Calculated properties

## Li3Bi3Si2O10 (Pc)
DFT (r2SCAN) results
net magnetic moment: 0.00 μB per atom

## BiSiTe3 (P-31m, No. 162)
r²SCAN+rVV10 results
net magnetic moment: 0.00 μB per atom

## AlAsO4 (P3121)
r²SCAN+rVV10 results
net magnetic moment: 0.00 μB per atom

## TaNb2C3 (Immm)
DFT (r2SCAN) results
net magnetic moment: 0.00 μB per atom

## NbCuCs2Se4 (Fddd, No. 70)
r²SCAN+rVV10 results
net magnetic moment: 0.00 μB per atom

## Ba7Sb3O2 (I4/mmm, No. 139)
r²SCAN+rVV10 results
net magnetic moment: 0.00 μB per atom

## Li15Ba2Al2 (R-3m)
r²SCAN+rVV10 results
net magnetic moment: 0.00 μB per atom

## half-Heusler CoNbSb
DFT (r2SCAN) results
net magnetic moment: 0.33 μB per atom